Task: estimate the r2SCAN on HSE06 geometries result for a sulfur–vacancy defect pair (S_O–Va_Zn) in zinc oxide (charge -1, spin 1/2, about Cs symmetry, nucleus: Zn with 4 O at 1.90 to 2.03 Å, 4.14 Å from the atom with the most spin, mean of 2 alike) (remark: this charge is never the stable one).
Answer: quadrupole coupling eQVzz/h of ⁶⁷Zn -14.2 MHz and net spin on the atom (in its Voronoi cell) 0.004 electrons